{"formula": "HfNb₂O₈Sr", "sg": "Cm", "xc": "DFT-PBE", "remark": "doubtful: it includes the strain energy of another functional's geometry", "E_form [eV atom⁻¹]": -2.9}
{"formula": "AsGa₃Sb₂", "sg": "I4̄m2", "case": "neutral vacant As site, 30-atom cell, μi = μi(pure element)", "xc": "DFT-PBEsol", "ΔEf [eV]": 2.9}
{"formula": "3R-WS2", "sg": "R3m", "case": "sheet, 2 layers", "xc": "HSE06@PBE", "remark": "doubtful", "electron affinity (EA) [eV]": 3.5}
{"formula": "TaMoTeSe3", "case": "sheet", "xc": "DFT-r2SCAN", "remark": "doubtful", "E_vac − EF [eV]": 5.5}
{"formula": "AsBi₃Sb₂Se₃Te₆", "case": "nanosheet", "xc": "DFT-PBEsol", "enthalpy of mixing from the two-dimensional end members BiSbSeTe₂ and BiAsSeTe₂ of the same structure type [meV atom⁻¹]": 8.502}
{"formula": "GeSi3O8", "sg": "Cmmm", "case": "Ag substituting for Si (site 1 of 2), 1 in 6", "xc": "revTPSS", "remark": "doubtful", "computed largest energy gap near the Fermi level [eV]": 2.252}
{"formula": "Na3P2NO6", "sg": "Imm2", "xc": "DFT-PBEsol", "mean atomic volume [A^3/atom]": 15}
{"formula": "CoMoSi", "sg": "F4̄3m", "case": "(110) surface plane, film thickness 9.8 Å", "xc": "DFT-PBE", "E_vac − EF [eV]": 4.7}
{"formula": "AlGaInS₆Sc", "sg": "R3", "case": "Mg incorporated on the Ga sublattice, site fraction 1/4", "xc": "DFT-PBE", "cell parameter a [angstrom]": 6.352, "c lattice constant [angstrom]": 17.38, "⟨dNN⟩ (dopant site, 6-fold coordination) [angstrom]": 2.557, "change in average atomic volume [%]": 0.620}
{"formula": "MoN₂Ti", "sg": "P6̄m2", "case": "(112̄0) surface plane, film thickness 5.2 Å", "xc": "DFT-r2SCAN", "average DOS within approximately ±0.2 eV of the Fermi level [states/eV per atom]": 0.642}
{"formula": "Al₄AsP₃", "sg": "Cm", "case": "neutral As antisite on the Al site (site 1 of 4), 48-atom cell, μi = μi(pure element)", "xc": "revTPSS", "remark": "doubtful: it includes the strain energy of another functional's geometry", "ΔEf [eV]": 2.7}
{"formula": "CoNi₆", "sg": "C2/m", "case": "(100) surface plane, film thickness 14.9 Å", "xc": "DFT-PBEsol", "E_vac − EF [eV]": 4.8}
{"formula": "InAlGa2P4", "sg": "Cm", "case": "(010) surface, 7.9 Å film", "xc": "DFT-PBEsol", "remark": "doubtful: it includes the strain energy of another functional's geometry", "surface energy per unit area [J m-2]": 0.7}
{"formula": "AlGa₂O₆Sc", "sg": "R3", "case": "neutral vacant Ga site (site 2 of 2), calculated in a cell of 40 atoms", "xc": "DFT (LDA)", "net μ_spin per cell [μ_B]": 2.999, "largest on-site spin moment [μ_B]": 0.376}
{"formula": "AlAs₃GaIn", "sg": "P3m1", "case": "(112̄0) surface plane, film thickness 4.1 Å", "xc": "DFT-PBEsol", "IP [eV]": 5.3}
{"formula": "orthorhombic palladium monogermanide", "case": "(001) surface plane, film thickness 6.3 Å", "xc": "DFT-PBE", "average nearest-neighbor distance ⟨dNN⟩ [angstrom]": 2.512, "film thickness t from the outermost nuclear positions [angstrom]": 5.147, "minimum interatomic distance [angstrom]": 2.506}